N$_{2}$H$_{4}$* → 2 NH$_{2}$* on Cl-precovered Mo(110) (5.3 Cl/nm²), 1.12 nm² surface supercell
functional: r2SCAN+rVV10//rev-vdW-DF2
remark: the same calculation in rev-vdW-DF2 missed its lab check on clean surfaces' barriers; the layer rearranges into a higher form than its reference, and a lower one may exist; any barrier to entering the layer is left out
apparent activation energy relative to the gas-phase reactant: -1.23 eV

HCOOH(ad) → HCOO(ad) + H(ad) on EtCp/Ir(211) (EtCp precoverage 1.6 × 10¹⁴ cm⁻²), 1.82 nm² surface supercell
functional: optB88-vdW//rev-vdW-DF2
remark: the same calculation in rev-vdW-DF2 missed its lab check on clean surfaces' barriers; any barrier to entering the layer is left out
apparent activation energy relative to the gas-phase reactant: -1.01 eV

reaction RuCp2* → Ru(Cp)* + (Cp)* on Ru(10-15) precovered with 11.8 H per nm², 1.69 nm² surface supercell
functional: RPBE//rev-vdW-DF2
apparent activation energy relative to the gas-phase reactant: 0.70 eV

reaction Rh(CH2CHCHCH2)(Cp)* → Rh(Cp)* + CH2CHCHCH2* on Rh(111) precovered with 1.9 (Cp) per nm², 1.57 nm² surface supercell
functional: optB88-vdW//rev-vdW-DF2
remark: the same calculation in rev-vdW-DF2 missed its lab check on clean surfaces' barriers; the barrier may be too high, as the path starts above the reactants' lowest state; DFT didn't follow the whole path
apparent activation energy relative to the gas-phase reactant: -0.35 eV

elementary step AlH(CH$_{3}$)$_{2}$* → Al(CH$_{3}$)$_{2}$* + H* on Al$_{3}$Ta(110) (Al termination) with CH$_{3}$O pre-adsorbed at 8.6 per nm², 1.4 nm² surface supercell
functional: r2SCAN+rVV10//rev-vdW-DF2
remark: the same calculation in rev-vdW-DF2 missed its lab check on clean surfaces' barriers; the layer has a lower arrangement that the search missed; the surface itself rearranges; the layer rearranges into a higher form than its reference, and a lower one may exist; the barrier may be too low, as DFT didn't follow the whole path; any barrier to entering the layer is left out
apparent activation energy relative to the gas-phase reactant: 0.08 eV

elementary reaction SiHCl$_{3}$* → SiCl$_{3}$* + H* on the Si-terminated (111) surface of C54-phase TiSi$_{2}$ at a preadsorbed Br coverage of 8.8 nm⁻², 1.36 nm² surface supercell
functional: r2SCAN+rVV10//rev-vdW-DF2
remark: the same calculation in rev-vdW-DF2 missed its lab check on clean surfaces' barriers; the layer has a lower arrangement that the search missed; the surface itself rearranges; the search may have missed a lower arrangement of the layer; may include a further rebuilding of the surface; the layer is metastable
apparent activation energy relative to the gas-phase reactant: 1.48 eV

the reaction Mo(PF3)6* → Mo(PF3)5* + PF3* on Si-terminated tetragonal MoSi2(112) precovered with 1.8 PF3 per nm², 1.65 nm² cell
functional: RPBE//rev-vdW-DF2
remark: counts from the reactant's rearranged layer
apparent activation energy relative to the gas-phase reactant: 2.00 eV
ΔE$_{TS}$ relative to the clean surface (gas-phase reference for both): 0.03 eV

SiCl$_{2}$* → SiCl* + Cl* on O-precovered Co/Si-terminated CoSi(100) (10.2 O/nm²), 1.17 nm² surface supercell
functional: RPBE//rev-vdW-DF2
remark: the saddle has no imaginary mode on a rigid slab; the surface itself rearranges; counts from the reactant's rearranged layer; may include a further rebuilding of the surface; any barrier to entering the layer is left out; the top lies below the separated reactants or products
apparent activation energy relative to the gas-phase reactant: -1.19 eV

elementary step Co(CH$_{2}$CHCH$_{2}$)(CO)$_{3}$* → Co(CH$_{2}$CHCH)(CO)$_{3}$* + H* on CoSi$_{2}$(111) (Si termination) with N(CH$_{3}$)$_{2}$ pre-adsorbed at 2.7 per nm², 1.49 nm² surface supercell
functional: optB88-vdW//rev-vdW-DF2
remark: the same calculation in rev-vdW-DF2 missed its lab check on clean surfaces' barriers; any barrier to entering the layer is left out
apparent activation energy relative to the gas-phase reactant: -0.47 eV

the reaction Cu(hfac)(cod)* → Cu(cod)* + hfac* on Al-terminated θ-CuAl2(001) precovered with 13.7 H per nm², 1.83 nm² cell, cod: 1,5-cyclooctadiene, hfac: hexafluoroacetylacetonate
functional: RPBE//rev-vdW-DF2
remark: the barrier may be too high, as the path starts above the reactants' lowest state; the saddle has no imaginary mode on a rigid slab; the surface itself rearranges; the layer rearranges into a higher form than its reference, and a lower one may exist; may include a further rebuilding of the surface; any barrier to entering the layer is left out
apparent activation energy relative to the gas-phase reactant: 0.24 eV